Computed values

1. Na2Ca3Cl8 (sodium calcium chloride) (#12): r2SCAN+rVV10 shifted to the HSE06 gap refractive index at 589 nm (nearly perpendicular to the bc plane) 1.63, refractive index at 589 nm (at 7° from c) 1.64, refractive index at 589 nm (along b) 1.64
2. Sr4IrPd intermetallic (#15): DFT (r2SCAN) volume 33 Å³/atom
3. yttrium(III) chloride (#12): r2SCAN+rVV10 electron mass (along b) 1.2 m_e, electron mass (at 10° from [101]) 1.4 m_e, electron mass (at 14° from [10−1]) 2.1 m_e
4. TaPt9In2 intermetallic (#123): DFT (r2SCAN) volume 16 Å³/atom
5. Ni3Zn2B (C2/m): DFT (r2SCAN) permittivity at 633 nm (ε1) -5.8, permittivity at 633 nm (ε2) 15
6. TlAgSrF6 (P42nm): DFT (r2SCAN) volume 18 Å³/atom
7. La7ZnCl12 (lanthanum zinc chloride) (#148): r2SCAN+rVV10 electron mass (in the ab plane) 9.7 m_e, electron mass (along c) 0.14 m_e
8. BaCu2InSe4 (barium copper indium selenide) (#121): r2SCAN+rVV10 (remark: metallic, and in good metals electrons carry most of the heat) bulk over shear modulus 2.80, longitudinal sound speed 3.68 km/s, transverse sound speed 1.81 km/s, mean sound speed 2.03 km/s, Debye temperature 207 K, minimum lattice thermal conductivity 0.48 W/(m K)